DFT results

r²SCAN on HSE06 geometries run on c-elemental silicon, complex of a single vacancy and a substitutional Al dopant, charge 0, spin 1/2, about C2h symmetry, nucleus: Si with 4 Si at 2.36 to 2.39 Å, 4.0 Å from the atom with the most spin, mean of 2 alike (remark: sensitive to the k-mesh; the isotropic part lacks core polarization) finished: isotropic HFCC of ²⁹Si = -8.41 MHz, ²⁹Si anisotropic HFCC A_aniso (A∥ = A_iso + 2A_aniso) = -1.87 MHz